{"compound": "Zr2InScN4", "space_group": "R3m", "system": "Ga_{In}, 1 out of 4", "method": "r2SCAN meta-GGA", "a-axis lattice constant [Å]": 3.237, "c-axis length [Å]": 31.55, "mean distance between the dopant and its 6 nearest neighbours [Å]": 2.241, "change in average atomic volume [%]": -1.442}
{"compound": "TaAs", "system": "(100) film, about 9 Å thick, with Si for the outermost As", "method": "RPBE", "DOS within ~0.2 eV of EF [states/eV per atom]": 0.679}
{"compound": "Ti2WHfO8", "space_group": "Cmm2", "system": "V_{Ti}× (site 1 of 2), supercell size: 24 atoms, reference: pure elements", "method": "DFT (PBEsol)", "remark": "doubtful", "formation energy E_f [eV]": 4.38}
{"compound": "Nb3Au", "space_group": "Pm-3n", "method": "DFT-LDA", "DOS within ~0.4 eV of EF [states/eV per atom]": 1.138}